Calculated properties

Crystal  Symmetry  Case  Functional  Remark  ¹¹⁵In isotropic hyperfine constant [MHz]  Axial component of the ¹¹⁵In hyperfine tensor, (A∥ − a_iso)/2 [MHz]
c-indium(III) oxide  -  N_O, charge +3, spin 1, about C1 symmetry, nucleus: In with 5 O at 2.09 to 2.19 Å, 2.62 Å from the atom with the most spin  DD-PBE0 on HSE06 geometries  the isotropic part lacks core polarization  -37.3  4.16
IGZO (InGaZnO4)  No. 10  Si_Ga-N_O pair, Ga and Zn ordered in rows, charge +1, spin 1/2, on the O site with 2 Ga and 2 Zn at a mean 2.03 Å, about C1 symmetry, nucleus: In with 6 O at 2.13 to 2.28 Å, 3.26 Å from the atom with the most spin  DD-PBE0 on HSE06 geometries  the isotropic part lacks core polarization  -13.3  -0.30